Formula  Space group  System  Theory  Result
HfNb₃S₄O₄  Cmmm  -  PBE  volume 15.9 Å³ per atom
In2AlP2As  Imm2  -  PBEsol  density 4.454 g/cm³; mean distance to the nearest neighbour 2.441 Å; lattice constant a 4.113 Å; lattice constant b 12.28 Å; lattice constant c 5.810 Å; mean distance from the Al site to its 4 nearest neighbours 2.417 Å
Mo₂Nb₂CN₃  I4/mmm  at 10 GPa  PBEsol  volume 10.0 Å³ per atom
ordered Na₀.₇₅Li₀.₂₅NbO₃  C2  -0.75% biaxial strain in the (001) plane  r2SCAN  mean electron effective mass 2.94 electron masses
MoNbCN  Pm  on the lattice of TaNbCN  r2SCAN  density of states within about 0.2 eV of the Fermi level 0.455 states/eV per atom
MnPdOSe  Cm  -  PBEsol  net magnetic moment 0.00 μB per atom
ordered MgS₀.₂₅Se₀.₇₅  P-6m2  -  HSE06  theoretical smallest direct gap 3.166 eV
LaPd₂Si₂  I4/mmm  +1.5% biaxial strain in the (001) plane  CHGNet 0.3.0 (machine-learned potential)  energy relative to the unstrained cell 2.230 meV/atom; mean in-plane stress, positive in tension 1.120 GPa